Relaxed structures from a DFT study of Y on Hf's site next to a vacancy of O in HfZrO4 (Pc); polar orthorhombic phase, Hf and Zr in alternate (001) planes, on the O site with 2 Hf and 1 Zr at a mean 2.11 Å

They can include metastable forms, forms that only their symmetry keeps from distorting, and reference structures, such as a clean host or a free molecule. Many lattices were held, and may come from another functional. Learned potentials proposed many of the starting structures, and made any amorphous part.

A supercell with the defect (23 Hf, 95 O, 1 Y and 24 Zr atoms, net moment 1 μB), relaxed in HSE06:
143
Lattice="-5.2731 -10.1022 5.0861 -5.25 5.0511 -10.1482 5.2808 -5.0511 -10.1641" pbc="T T T"
Zr -0.132 -1.194 -17.75
O -1.397 -4.871 -16.489
O -1.388 0.186 -16.462
O -0.708 -2.202 -15.942
Hf -2.424 -6.228 -15.225
Hf 0.203 -3.877 -15.228
Hf -2.43 -1.176 -15.215
O -3.815 -5.227 -13.966
O -1.174 -4.859 -13.962
O -3.807 -0.173 -13.962
O -1.176 0.181 -13.953
O -1.893 -7.233 -13.44
O -4.546 -2.872 -13.428
O 0.725 -2.866 -13.431
O -1.916 -2.174 -13.414
O -4.488 -7.878 -13.286
Zr -2.776 -8.91 -12.664
Zr -5.407 -6.22 -12.666
Zr -0.138 -6.232 -12.693
Zr -2.766 -3.867 -12.683
Zr 2.499 -3.866 -12.709
Zr -0.141 -1.182 -12.688
Zr -2.773 1.192 -12.67
O 3.818 -4.909 -11.451
O -4.033 -10.287 -11.378
O -1.394 -9.923 -11.407
O -4.03 -5.229 -11.4
O 1.22 -5.21 -11.417
O -1.403 -4.868 -11.41
O -4.034 -0.185 -11.406
O -1.408 0.18 -11.401
O -5.982 -7.245 -10.869
O -0.709 -7.241 -10.88
O -3.337 -2.853 -10.873
O 2.003 -2.838 -10.891
O -5.975 -2.205 -10.884
O -0.688 -2.198 -10.873
O -3.32 -7.922 -10.807
O -3.332 2.178 -10.848
Hf 0.197 -8.912 -10.176
Hf 0.197 -3.878 -10.151
Hf -2.448 -11.273 -10.143
Hf -5.073 -8.917 -10.133
Hf -2.439 -6.226 -10.139
Hf 2.821 -6.238 -10.15
Hf -5.071 -3.872 -10.136
Hf -2.439 -1.178 -10.144
Hf -5.07 1.178 -10.136
O -3.817 -10.283 -8.859
O -1.195 -9.886 -8.903
O -3.817 -5.229 -8.883
O 1.426 -5.239 -8.894
O -6.448 -4.877 -8.885
O -1.177 -4.865 -8.892
O -3.814 -0.188 -8.884
O -6.448 0.166 -8.885
O -1.185 0.172 -8.884
O 4.004 -4.954 -8.83
O 0.709 -7.927 -8.364
O 3.346 -7.279 -8.361
O 0.757 -2.846 -8.382
O -7.173 -2.188 -8.365
O -1.908 -2.19 -8.352
O -1.899 -12.267 -8.333
O -4.553 -7.925 -8.32
O -7.186 -7.23 -8.341
O -1.927 -7.218 -8.33
O -4.545 -2.872 -8.346
O -4.557 2.167 -8.33
Zr -0.121 -11.238 -7.697
Zr -2.784 -8.913 -7.595
Zr 2.485 -8.919 -7.608
Zr -5.417 -6.227 -7.601
Zr -0.147 -6.245 -7.613
Zr -8.054 -3.863 -7.592
Zr -2.775 -3.869 -7.602
Zr 2.498 -3.893 -7.627
Zr -5.412 -1.19 -7.601
Zr -0.153 -1.19 -7.6
Zr -2.782 1.185 -7.607
O -9.236 -5.294 -6.355
O -4.073 -10.263 -6.309
O 1.19 -10.273 -6.344
O -1.422 -10.051 -6.34
O -4.03 -5.241 -6.329
O 1.231 -5.236 -6.338
O -1.397 -4.88 -6.334
O -6.654 -4.844 -6.321
O -4.041 -0.18 -6.329
O -1.409 0.178 -6.332
O -8.622 -2.766 -5.866
O -3.342 -7.924 -5.774
O 1.911 -7.905 -5.796
O -0.733 -7.288 -5.818
O -5.989 -7.235 -5.794
O -3.346 -2.859 -5.799
O 1.918 -2.843 -5.83
O -5.969 -2.189 -5.787
O -0.719 -2.206 -5.809
O -3.346 2.197 -5.784
Hf -5.112 -8.898 -5.057
Hf 0.186 -8.932 -5.063
Hf -7.731 -6.206 -5.062
Hf -2.447 -6.227 -5.071
Hf -5.08 -3.876 -5.064
Hf 0.196 -3.871 -5.073
Hf -2.449 -1.182 -5.067
Y 0.133 -13.947 -5.041
Hf -2.546 -11.22 -5.032
O -3.842 -10.266 -3.785
O -1.222 -9.914 -3.815
O -9.08 -5.252 -3.753
O -3.824 -5.229 -3.813
O -6.46 -4.873 -3.803
O -1.184 -4.878 -3.822
O -3.829 -0.187 -3.811
O -1.196 0.179 -3.818
O -1.841 -12.354 -3.409
O -4.564 -7.915 -3.261
O -7.187 -7.242 -3.26
O -1.928 -7.219 -3.268
O -4.555 -2.872 -3.266
O 0.712 -2.863 -3.28
O -1.919 -2.19 -3.286
Zr -2.791 -8.887 -2.507
Zr -5.43 -6.229 -2.521
Zr -0.146 -6.231 -2.535
Zr -2.781 -3.866 -2.538
Zr -0.145 -1.175 -2.522
O -4.053 -10.278 -1.255
O -1.425 -9.922 -1.253
O -4.042 -5.23 -1.259
O -1.407 -4.867 -1.262
O -3.362 -7.899 -0.713
O -5.992 -7.239 -0.698
O -3.36 -2.852 -0.732
O -0.719 -2.198 -0.714
Hf -2.463 -11.276 0.017
Hf -5.096 -8.927 0.012
Hf -2.438 -6.226 0.001
O -3.84 -10.267 1.253
O -3.833 -5.232 1.255
O -4.588 -7.93 1.818
